## cobalt phosphoselenide in Pbca
r2SCAN+rVV10 results
r2SCAN-BTE κl ∥ a at 300 K: 28.38 W m⁻¹ K⁻¹
b-axis κl at T = 300 K obtained by solving the BTE with the r²SCAN functional: 28.91 W m⁻¹ K⁻¹
lattice thermal conductivity κL in the c direction at 300 K from the phonon BTE with the r2SCAN functional: 22.11 W m⁻¹ K⁻¹
phonon mean free path at 50% cumulative lattice thermal conductivity at 300 K (BTE, r2SCAN): 80.6 nm
isotropic average of the lattice thermal conductivity tensor at 300 K without isotopic disorder (phonon Boltzmann equation, r2SCAN meta-GGA): 28.94 W m⁻¹ K⁻¹
four-phonon contribution to the total scattering rate of heat-carrying phonons at 300 K (BTE, r2SCAN): 2.5 %

## MnLaSbO6 in P312
r2SCAN meta-GGA results
remark: without scattering by spins
r2SCAN-BTE κl ∥ a at 300 K: 8.70 W m⁻¹ K⁻¹
b-axis κl at T = 300 K obtained by solving the BTE with the r²SCAN functional: 8.70 W m⁻¹ K⁻¹
lattice thermal conductivity κL in the c direction at 300 K from the phonon BTE with the r2SCAN functional: 6.99 W m⁻¹ K⁻¹
isotropic average of the lattice thermal conductivity tensor at 300 K without isotopic disorder (phonon Boltzmann equation, r2SCAN meta-GGA): 8.14 W m⁻¹ K⁻¹
max. principal κL (300 K, BTE, r2SCAN): 8.70 W m⁻¹ K⁻¹

## CaTi4O9 in P4/n
r2SCAN meta-GGA results
r2SCAN-BTE κl ∥ a at 300 K: 6.16 W m⁻¹ K⁻¹
b-axis κl at T = 300 K obtained by solving the BTE with the r²SCAN functional: 6.16 W m⁻¹ K⁻¹
lattice thermal conductivity κL in the c direction at 300 K from the phonon BTE with the r2SCAN functional: 4.08 W m⁻¹ K⁻¹
phonon mean free path at 50% cumulative lattice thermal conductivity at 300 K (BTE, r2SCAN): 22.4 nm
isotropic average of the lattice thermal conductivity tensor at 300 K without isotopic disorder (phonon Boltzmann equation, r2SCAN meta-GGA): 5.52 W m⁻¹ K⁻¹
four-phonon contribution to the total scattering rate of heat-carrying phonons at 300 K (BTE, r2SCAN): 4.8 %

## AgCd2AlTe4 in I-42m
r2SCAN+rVV10 results
r2SCAN-BTE κl ∥ a at 300 K: 2.11 W m⁻¹ K⁻¹
b-axis κl at T = 300 K obtained by solving the BTE with the r²SCAN functional: 2.11 W m⁻¹ K⁻¹
lattice thermal conductivity κL in the c direction at 300 K from the phonon BTE with the r2SCAN functional: 2.11 W m⁻¹ K⁻¹
phonon mean free path at 50% cumulative lattice thermal conductivity at 300 K (BTE, r2SCAN): 96.8 nm
isotropic average of the lattice thermal conductivity tensor at 300 K without isotopic disorder (phonon Boltzmann equation, r2SCAN meta-GGA): 2.12 W m⁻¹ K⁻¹
four-phonon contribution to the total scattering rate of heat-carrying phonons at 300 K (BTE, r2SCAN): 28.0 %

## BaTe3O7 in P21/c
r2SCAN meta-GGA results
r2SCAN-BTE κl ∥ a at 300 K: 1.12 W m⁻¹ K⁻¹
b-axis κl at T = 300 K obtained by solving the BTE with the r²SCAN functional: 0.94 W m⁻¹ K⁻¹
lattice thermal conductivity κL in the c direction at 300 K from the phonon BTE with the r2SCAN functional: 1.21 W m⁻¹ K⁻¹
phonon mean free path at 50% cumulative lattice thermal conductivity at 300 K (BTE, r2SCAN): 10.3 nm
isotropic average of the lattice thermal conductivity tensor at 300 K without isotopic disorder (phonon Boltzmann equation, r2SCAN meta-GGA): 1.04 W m⁻¹ K⁻¹
four-phonon contribution to the total scattering rate of heat-carrying phonons at 300 K (BTE, r2SCAN): 10.6 %

## Sc4Y3LaO12 in Pm
r2SCAN meta-GGA results
r2SCAN-BTE κl ∥ a at 300 K: 3.05 W m⁻¹ K⁻¹
b-axis κl at T = 300 K obtained by solving the BTE with the r²SCAN functional: 2.71 W m⁻¹ K⁻¹
lattice thermal conductivity κL in the c direction at 300 K from the phonon BTE with the r2SCAN functional: 3.17 W m⁻¹ K⁻¹
phonon mean free path at 50% cumulative lattice thermal conductivity at 300 K (BTE, r2SCAN): 32.2 nm
isotropic average of the lattice thermal conductivity tensor at 300 K without isotopic disorder (phonon Boltzmann equation, r2SCAN meta-GGA): 2.98 W m⁻¹ K⁻¹
four-phonon contribution to the total scattering rate of heat-carrying phonons at 300 K (BTE, r2SCAN): 13.3 %

## CrP2O7 in P21
r2SCAN meta-GGA results
remark: without scattering by spins
r2SCAN-BTE κl ∥ a at 300 K: 5.85 W m⁻¹ K⁻¹
b-axis κl at T = 300 K obtained by solving the BTE with the r²SCAN functional: 3.22 W m⁻¹ K⁻¹
lattice thermal conductivity κL in the c direction at 300 K from the phonon BTE with the r2SCAN functional: 4.00 W m⁻¹ K⁻¹
isotropic average of the lattice thermal conductivity tensor at 300 K without isotopic disorder (phonon Boltzmann equation, r2SCAN meta-GGA): 4.17 W m⁻¹ K⁻¹
max. principal κL (300 K, BTE, r2SCAN): 6.06 W m⁻¹ K⁻¹

## LuZn3GaO6 in R3m
r2SCAN meta-GGA results
r2SCAN-BTE κl ∥ a at 300 K: 23.38 W m⁻¹ K⁻¹
b-axis κl at T = 300 K obtained by solving the BTE with the r²SCAN functional: 23.38 W m⁻¹ K⁻¹
lattice thermal conductivity κL in the c direction at 300 K from the phonon BTE with the r2SCAN functional: 10.37 W m⁻¹ K⁻¹
phonon mean free path at 50% cumulative lattice thermal conductivity at 300 K (BTE, r2SCAN): 108.0 nm
isotropic average of the lattice thermal conductivity tensor at 300 K without isotopic disorder (phonon Boltzmann equation, r2SCAN meta-GGA): 19.62 W m⁻¹ K⁻¹
four-phonon contribution to the total scattering rate of heat-carrying phonons at 300 K (BTE, r2SCAN): 7.4 %

## lead hexathiohypodiphosphate in P21/c
r2SCAN+rVV10 results
r2SCAN-BTE κl ∥ a at 300 K: 0.61 W m⁻¹ K⁻¹
b-axis κl at T = 300 K obtained by solving the BTE with the r²SCAN functional: 0.59 W m⁻¹ K⁻¹
lattice thermal conductivity κL in the c direction at 300 K from the phonon BTE with the r2SCAN functional: 0.69 W m⁻¹ K⁻¹
phonon mean free path at 50% cumulative lattice thermal conductivity at 300 K (BTE, r2SCAN): 21.3 nm
isotropic average of the lattice thermal conductivity tensor at 300 K without isotopic disorder (phonon Boltzmann equation, r2SCAN meta-GGA): 0.62 W m⁻¹ K⁻¹
four-phonon contribution to the total scattering rate of heat-carrying phonons at 300 K (BTE, r2SCAN): 21.5 %

## AlSb in F-43m
r2SCAN+rVV10 results
r2SCAN-BTE κl ∥ a at 300 K: 56.30 W m⁻¹ K⁻¹
b-axis κl at T = 300 K obtained by solving the BTE with the r²SCAN functional: 56.30 W m⁻¹ K⁻¹
lattice thermal conductivity κL in the c direction at 300 K from the phonon BTE with the r2SCAN functional: 56.30 W m⁻¹ K⁻¹
phonon mean free path at 50% cumulative lattice thermal conductivity at 300 K (BTE, r2SCAN): 322.8 nm
isotropic average of the lattice thermal conductivity tensor at 300 K without isotopic disorder (phonon Boltzmann equation, r2SCAN meta-GGA): 58.70 W m⁻¹ K⁻¹
r2SCAN+rVV10 four-phonon scattering fraction for heat-carrying modes at 300 K: 21.2 %
measured: thermal conductivity = 0.56 W/(cm K), thermal conductivity = 0.57 W/(cm K) (cubic, 300 K)

## CdCu2GeSeS3 in Cm
r2SCAN meta-GGA results
r2SCAN-BTE κl ∥ a at 300 K: 4.78 W m⁻¹ K⁻¹
b-axis κl at T = 300 K obtained by solving the BTE with the r²SCAN functional: 4.48 W m⁻¹ K⁻¹
lattice thermal conductivity κL in the c direction at 300 K from the phonon BTE with the r2SCAN functional: 3.91 W m⁻¹ K⁻¹
phonon mean free path at 50% cumulative lattice thermal conductivity at 300 K (BTE, r2SCAN): 130.7 nm
isotropic average of the lattice thermal conductivity tensor at 300 K without isotopic disorder (phonon Boltzmann equation, r2SCAN meta-GGA): 4.24 W m⁻¹ K⁻¹
four-phonon contribution to the total scattering rate of heat-carrying phonons at 300 K (BTE, r2SCAN): 15.3 %

## LaWN3 in R3c
r2SCAN meta-GGA results
r2SCAN-BTE κl ∥ a at 300 K: 7.80 W m⁻¹ K⁻¹
b-axis κl at T = 300 K obtained by solving the BTE with the r²SCAN functional: 7.80 W m⁻¹ K⁻¹
lattice thermal conductivity κL in the c direction at 300 K from the phonon BTE with the r2SCAN functional: 6.92 W m⁻¹ K⁻¹
phonon mean free path at 50% cumulative lattice thermal conductivity at 300 K (BTE, r2SCAN): 15.8 nm
isotropic average of the lattice thermal conductivity tensor at 300 K without isotopic disorder (phonon Boltzmann equation, r2SCAN meta-GGA): 7.52 W m⁻¹ K⁻¹
four-phonon contribution to the total scattering rate of heat-carrying phonons at 300 K (BTE, r2SCAN): 5.9 %

## Ge8Te7Se in R3m
r2SCAN+rVV10 results
r2SCAN-BTE κl ∥ a at 300 K: 2.78 W m⁻¹ K⁻¹
b-axis κl at T = 300 K obtained by solving the BTE with the r²SCAN functional: 2.78 W m⁻¹ K⁻¹
lattice thermal conductivity κL in the c direction at 300 K from the phonon BTE with the r2SCAN functional: 1.74 W m⁻¹ K⁻¹
phonon mean free path at 50% cumulative lattice thermal conductivity at 300 K (BTE, r2SCAN): 16.6 nm
isotropic average of the lattice thermal conductivity tensor at 300 K without isotopic disorder (phonon Boltzmann equation, r2SCAN meta-GGA): 2.47 W m⁻¹ K⁻¹
four-phonon contribution to the total scattering rate of heat-carrying phonons at 300 K (BTE, r2SCAN): 10.8 %

## LuAP (LuAP)
r2SCAN meta-GGA results
r2SCAN-BTE κl ∥ a at 300 K: 10.35 W m⁻¹ K⁻¹
b-axis κl at T = 300 K obtained by solving the BTE with the r²SCAN functional: 11.58 W m⁻¹ K⁻¹
lattice thermal conductivity κL in the c direction at 300 K from the phonon BTE with the r2SCAN functional: 11.50 W m⁻¹ K⁻¹
phonon mean free path at 50% cumulative lattice thermal conductivity at 300 K (BTE, r2SCAN): 87.9 nm
isotropic average of the lattice thermal conductivity tensor at 300 K without isotopic disorder (phonon Boltzmann equation, r2SCAN meta-GGA): 11.18 W m⁻¹ K⁻¹
four-phonon contribution to the total scattering rate of heat-carrying phonons at 300 K (BTE, r2SCAN): 5.6 %
measured: thermal conductivity = 11 W/(m K) (perovskite, 298 K, undoped, average of literature values), thermal conductivity = 11 W/(m K) (perovskite, single crystal, undoped, approximate literature average)

## HfGeTe4 in Cmc21
r2SCAN+rVV10 results
r2SCAN-BTE κl ∥ a at 300 K: 6.37 W m⁻¹ K⁻¹
b-axis κl at T = 300 K obtained by solving the BTE with the r²SCAN functional: 0.96 W m⁻¹ K⁻¹
lattice thermal conductivity κL in the c direction at 300 K from the phonon BTE with the r2SCAN functional: 2.49 W m⁻¹ K⁻¹
phonon mean free path at 50% cumulative lattice thermal conductivity at 300 K (BTE, r2SCAN): 44.2 nm
isotropic average of the lattice thermal conductivity tensor at 300 K without isotopic disorder (phonon Boltzmann equation, r2SCAN meta-GGA): 3.33 W m⁻¹ K⁻¹
four-phonon contribution to the total scattering rate of heat-carrying phonons at 300 K (BTE, r2SCAN): 4.0 %

## TiAl4O8 in C2/m
r2SCAN meta-GGA results
r2SCAN-BTE κl ∥ a at 300 K: 10.81 W m⁻¹ K⁻¹
b-axis κl at T = 300 K obtained by solving the BTE with the r²SCAN functional: 30.54 W m⁻¹ K⁻¹
lattice thermal conductivity κL in the c direction at 300 K from the phonon BTE with the r2SCAN functional: 14.16 W m⁻¹ K⁻¹
phonon mean free path at 50% cumulative lattice thermal conductivity at 300 K (BTE, r2SCAN): 33.5 nm
isotropic average of the lattice thermal conductivity tensor at 300 K without isotopic disorder (phonon Boltzmann equation, r2SCAN meta-GGA): 18.87 W m⁻¹ K⁻¹
four-phonon contribution to the total scattering rate of heat-carrying phonons at 300 K (BTE, r2SCAN): 6.0 %